dissociation step *CH₃OH → *CH₃ + *OH on the (100) facet of Rh
functional: harmonic transition-state theory on rev-vdW-DF2
remark: this method missed its lab check on barriers
lg(k_fwd/s⁻¹) at 200 °C: -1.3
lg(k_fwd/s⁻¹) at 300 °C: 1.1
lg(k_fwd/s⁻¹) at 400 °C: 2.8
common logarithm of the rate constant of the back reaction in s⁻¹ per site, at 300 °C and unit coverages: -4.1
reactive sticking coefficient at 300 °C (log10): -9.2

the reaction Ru(dmbd)(CO)3* → Ru(dmbd)(CO)2* + CO* on Ru(10-15) precovered with 5.9 CO per nm², 1.69 nm² cell, dmbd: 2,3-dimethylbutadiene
functional: harmonic transition-state theory on r2SCAN+rVV10//rev-vdW-DF2
remark: the same calculation in rev-vdW-DF2 missed its lab check on clean surfaces' barriers; no saddle, and the path may rise further; may be too fast, as any rise to the separated fragments isn't counted
lg(k_fwd/s⁻¹) at 200 °C: 8.6
lg(k_fwd/s⁻¹) at 300 °C: 9.3
lg(k_fwd/s⁻¹) at 400 °C: 9.8

the reaction BH3* → BH2* + H* on Ir(111) precovered with 21.3 B per nm², 1.03 nm² cell
functional: harmonic transition-state theory on RPBE//rev-vdW-DF2
remark: the surface itself rearranges; the layer rearranges into a higher form than its reference, and a lower one may exist; the search may have missed a lower arrangement of the layer
lg(k_fwd/s⁻¹) at 200 °C: 11.0
lg(k_fwd/s⁻¹) at 300 °C: 11.4
lg(k_fwd/s⁻¹) at 400 °C: 11.8
common logarithm of the rate constant of the back reaction in s⁻¹ per site, at 300 °C and unit coverages: 2.3
reactive sticking coefficient at 300 °C (log10): 0.0

elementary step MoO(acac)* → O* + Mo(acac)* over Mo(321), acac: acetylacetonate
functional: harmonic transition-state theory on optB88-vdW//rev-vdW-DF2
remark: the same calculation in rev-vdW-DF2 missed its lab check on barriers
lg(k_fwd/s⁻¹) at 200 °C: 3.6
lg(k_fwd/s⁻¹) at 300 °C: 5.2
lg(k_fwd/s⁻¹) at 400 °C: 6.3
common logarithm of the rate constant of the back reaction in s⁻¹ per site, at 300 °C and unit coverages: 8.5

reaction Cu(hfac)(cod)* → Cu(cyclo[CH2CH2CHCHCH2CHCHCH])(hfac)* + H* on Al-terminated θ-CuAl2(001) precovered with 15.9 Al per nm², 1.83 nm² cell, cod: 1,5-cyclooctadiene, hfac: hexafluoroacetylacetonate
functional: harmonic transition-state theory on optB88-vdW//rev-vdW-DF2
remark: the same calculation in rev-vdW-DF2 missed its lab check on clean surfaces' barriers; the surface itself rearranges; may be too fast, as any rise to the separated fragments isn't counted
lg(k_fwd/s⁻¹) at 200 °C: -1.6
lg(k_fwd/s⁻¹) at 300 °C: 1.0
lg(k_fwd/s⁻¹) at 400 °C: 2.8